Computed values

Q: What does DD-r2SCAN + one-dimensional multiphonon theory with HSE06 coupling give for Mo on Hf's site in monoclinic HfO2 (P21/c) (net spin 2 μB at charge 0 and 3 μB at charge -1) (remark: such values missed their lab check badly, and real capture can be far faster)?
A: The electron capture cross-section σn at 300 K via direct multiphonon emission, defect charge q = 0 before capture is 3.9e-17 cm².